{"formula": "BiSbSe2Te", "sg": "R3m", "xc": "PBE+D3(BJ)", "elastic constant C13 [GPa]": 26.32, "elastic constant C33 [GPa]": 47.76, "elastic constant C44 [GPa]": 33.14}
{"formula": "tetragonal MgScSe₂I", "sg": "No. 119", "case": "(100) facet, 6.4 Å thick film", "xc": "DFT (PBEsol)", "mean distance to the nearest neighbour [Å]": 2.611, "distance between the film's outermost nuclei [Å]": 6.438, "shortest distance between two atoms [Å]": 2.428}